We ran CCSD(T)//ωB97X-D3(BJ) on the electron-induced heterolysis AsO(OH)2 → AsO(OH)⁺ + OH⁻ in the gas phase (remark: not checked against measurements) and found that its thermochemical threshold energy at 0 K is 10.41 eV.

We ran LAK on r²SCAN geometries on an O atom (bonded to 1 In, 1 Ga and 1 Zn at 1.80 to 2.02 Å) in amorphous InGaZnO4 (defect-free, quenched sample 3) (remark: such values missed their lab check; a learned potential made the glass) and found that its quadrupole coupling C_Q of ¹⁷O is 4.79 MHz.

When gaseous SF3 is calculated with ωB97M-V//PBE0-D3(BJ), the ground-state spin multiplicity is 2.

When the band of the bend of GeH bonded to two Si (mixed with the bend of H bonded to Ge and Si; the higher in wavenumber of 2 such; one mode per cell) at the reacting site after the step Cl* + H* → HCl(g) (with both atoms from the first of two neighbouring top atoms that aren't dimerised (SiH-Cl and GeH-H); each site atom also has an outer H) on otherwise H-terminated Si(001)-2×1 (lateral cell size 2.4 nm²) is calculated with rev-vdW-DF2 (remark: the product may have lower forms), the harmonic wavenumber is 544 cm-1.

When a surface Ru atom (bonded to 6 Al and 4 Ru, and to C of the adsorbate; 0.1 Å above the adsorbate-free surface's top heavy atom; one of 2 alike) beside reacted CF2 (split into CF (on Ru) and F (on Al)) on bare RuAl(110) (coverage 1.00 per nm²) is calculated with PBEsol ΔSCF on r²SCAN+rVV10 geometries (remark: its lab check passed, but had no case like this; other products may be lower), the core-level Ru 3d5/2 binding-energy shift (relative to the substrate's own line) is 0.41 eV.

When polar orthorhombic (Pca2_1) ZrO2, Gd on 3.12% of cation sites, Ga on 3.12% of cation sites, compensating O vacancies on 1.56% of O sites (stress-free, one SQS (Zr30GdGaO63), homogeneous switching, polar layers become spacers and spacers become polar) is calculated with r2SCAN (remark: the same calculation in r2SCAN+rVV10 missed its lab check; real films switch at far lower fields), the intrinsic coercive field from the path's steepest slope (forward) is 5.7 MV/cm and the intrinsic coercive field from the path's steepest slope (backward) is 5.1 MV/cm.

When the gas-phase dissociative ionization e⁻ + Te(iPr)F → Te(iPr)⁺ + F + 2 e⁻ is calculated with PBE0-D3(BJ)//ωB97X-D3(BJ) (remark: not checked against measurements), the thermochemical threshold energy at 0 K is 11.52 eV.

When Mo3Si(100) (A15 structure, Mo/Si-terminated) with 1 O_ads per cell (cell cross-section parallel to the surface: 95 Å²) is calculated with PBEsol + Boltzmann transport (remark: the same calculation in r2SCAN missed its lab check on pure metals), the diffuseness 1 - p of electron scattering (share of drift momentum lost, 0 if specular) is 0.369, the added resistivity times thickness per surface of a thick film (averaged over current directions) is 7.33 μΩ cm nm, the added resistivity times thickness per surface of a thick film (current along the less resistive of two perpendicular surface axes) is 7.13 μΩ cm nm, the added resistivity times thickness per surface of a thick film (current along the more resistive of two perpendicular surface axes) is 7.52 μΩ cm nm, the diffuse-scattering cross-section per defect is 23.8 Å² and the rise in resistivity times thickness over the clean surface's, scaled to one defect per nm² is 4.73 μΩ cm nm.

We ran transition-state theory on optB88-vdW//r²SCAN+rVV10 on MoCl5 adsorbed on a full inhibitor layer of (dimethylamino)trimethylsilane (bound by SiMe3(NMe2) → SiC5H14N* + ½ H2; 2.0 per nm²), less one molecule per cell, on clean Co(0001) (in-plane cell area 1.47 nm², pressure of the gas 10 Pa) (remark: not checked against measurements; with estimated vibrations) and found that its log10 of the equilibrium fractional coverage by the intact molecule, ignoring reactions (400 °C) is 0.0.

When the reaction Br2* → 2 Br* on Al-terminated Al3Ti(110) is calculated with r²SCAN+rVV10//rev-vdW-DF2 (remark: the same calculation in rev-vdW-DF2 missed its lab check; no saddle, as the path falls straight to the products; a reactant or product has no intact minimum), the energy of the proposed path's top relative to the gas-phase reactant is -1.84 eV.

When TiN(111) with 1 ML NH on the next N sites and adsorbed SiH2Cl2 (non-dissociative adsorption, θ = 1.08 nm⁻²) is calculated with r²SCAN+rVV10 (remark: not checked against measurements; an idealized termination), the adsorption energy (negative if bound) is -0.35 eV.

We ran CCSD(T)//ωB97X-D3(BJ) on the gas-phase dissociative ionization e⁻ + SbMe2(iPr) → SbMe(iPr)⁺ + CH3 + 2 e⁻ (remark: not checked against measurements) and found that its thermochemical threshold energy at 0 K is 9.79 eV.

When a free-standing (111) slab of polar orthorhombic (Pca21) Hf0.5Zr0.5O2 with 5 cation layers (polar axis c, Hf and Zr in alternate planes, with 1 × (3 O replaced by 2 N) on each face per 45 Å² cell) is calculated with r²SCAN on r²SCAN+rVV10 geometries (remark: not checked against measurements), the energy of the crystal that it was cut from relative to the bulk monoclinic (P21/c) phase is 54.6 meV per cation and the vacuum level at the polarization's positive face minus that at its negative face is -1.29 eV.

When the point defect Mg_B in h-boron nitride (P63/mmc) (at the measured lattice, charge -1, atom: B with 3 N at 1.38 to 1.48 Å, 2.5 Å from the defect) is calculated with r2SCAN, the Bader charge of B (ground state) is 2.21 e and the change in the Bader charge of B (from the perfect crystal) is -0.01 e.

We ran r²SCAN+rVV10 on the reaction O-H* + MoCl5 → O-MoCl4* + HCl at a full inhibitor layer of hexanethiol (bound by HexSH + OH* → C6H13S* + H2O; 4.5 per nm²) on a-Al2O3 (7.2 OH/nm²) (lateral cell area: 1.11 nm²) (remark: not checked against measurements; from a constrained structure, not a true saddle; one patch of a glass that a learned potential made; the slab has a lower form) and found that its transition-state energy (relative to the separated reactants) is 1.58 eV, its activation barrier (from the adsorbed state) is 2.13 eV and its shift of the transition-state energy by the inhibitor (inhibited less uninhibited surface, each at its best site) is 2.90 eV.

When the reaction Si-H + H2 → Si-H + H2 of one molecule with one Si-H bond in hydrogenated amorphous silicon carbide (SiC:H) with 42% H (modelled as Si40C44H60) (at one 1.47 Å bond picked for a low transition state, with the attacked Si bonded to 1 H and 3 C, and the leaving H to 1 Si) is calculated with r²SCAN on r²SCAN+rVV10 geometries (remark: not checked against measurements; the glass is a bond-switching model), the energy of the molecule beside the bond before it reacts (relative to the free gas and the empty glass) is 0.11 eV.

We ran optB88-vdW//rev-vdW-DF2 on a Ti(C2H5)(CH3)Cl2 adsorbate on γ-phase TiAl(110) with Al termination (remark: the same calculation in rev-vdW-DF2 missed its lab check) and found that its formation energy (against Ti(s), CH4(g), HCl(g) and H2(g)) is -2.80 eV.

We ran RPBE//rev-vdW-DF2 on the SiBr3Cl(a) → SiBr3(a) + Cl(a) step on the C49-TiSi2(021) slab terminated by Si (bulk cell with a < c < b) and found that its energy of the transition state relative to the gas-phase reactant is 1.12 eV.

When the reaction N-H* + AlMe3 → N-AlMe2* + CH4 (first ligand exchange) on AlN(10-10) passivated with NH2 on Al and H on N, one on each top-layer atom (0.93 nm² slab cell) is calculated with ωB97M-V//r²SCAN+rVV10 (remark: r2SCAN+rVV10 missed its lab check on barriers; a higher saddle may lie on the way; other bonds change too), the activation barrier (from the adsorbed state) is 1.28 eV, the transition-state energy (relative to the separated reactants) is -0.18 eV and the reverse barrier (from the adsorbed products) is 1.04 eV.

When atomic F adsorbed on bare α-quartz SiO2(0001), closed by siloxane bridges (coverage 0.70 per nm²) is calculated with RPBE-D3//r²SCAN+rVV10 (remark: not checked against measurements; a bond of the surface opens), the adsorption energy (negative if bound) is -2.14 eV and the adsorption energy (against half a free F2 molecule) is -1.16 eV.

We ran PBEsol on the polar Pca2₁ phase of HfO2 with 3.12 cat.% Lu and 3.12 cat.% Ta (0 GPa, Hf30LuTaO64 quasirandom supercell, single configuration, single domain, 1-axis on the long axis, 3-axis on the polarization vector as defined from cubic fluorite) (remark: not checked against measurements) and found that its piezoelectric constant e33 is -1.33 C/m², its piezoelectric constant e31 is -1.60 C/m², its piezoelectric constant e32 is -1.40 C/m², its piezoelectric constant e15 is -0.23 C/m² and its piezoelectric constant e24 is 0.69 C/m².

We ran LDA on polar orthorhombic (Pca21) HfO2 with La on 3.12% of the cation sites, Al on 3.12% of the cation sites and compensating vacancies on 1.56% of the O sites (stress-free, one quasi-random Hf30LaAlO63 cell, uniform polarization reversal with oxygen crossing the cation planes, through Pbcm) (remark: the same calculation in r2SCAN+rVV10 missed its lab check; real films switch at far lower fields) and found that its intrinsic coercive field from the path's steepest slope (forward) is 18.8 MV/cm and its intrinsic coercive field from the path's steepest slope (backward) is 16.9 MV/cm.

When the gas-phase reaction Nb(OiPr)5 + H2O → Nb(OH)(OiPr)4 + iPrOH is calculated with r²SCAN-D4//PBE0-D3(BJ) (remark: not checked against measurements; the saddle lies below the separated products; the reactants first form a complex; the barrier from the reactants' complex may be much higher), the activation enthalpy at 298 K (one step, from separated reactants) is -29.3 kJ/mol.

We ran optB88-vdW//r²SCAN+rVV10 on a full inhibitor layer of trimethoxy(phenyl)silane (bound by SiPh(OMe)3 + H* → SiC8H11O2* + CH4O) on NH2/NH-terminated amorphous Si3N4 (4.3 NH2/nm², 4.3 NH/nm²) (1.16 nm² supercell, coverage of 1.7 molecules/nm²) (remark: r2SCAN+rVV10 missed its lab check on layers' densities and losses; one patch of a glass that a learned potential made; the slab has a lower form; this layer may not form) and found that its mean reaction energy per molecule is -0.60 eV and its reaction energy of putting back the most weakly held molecule is -0.57 eV.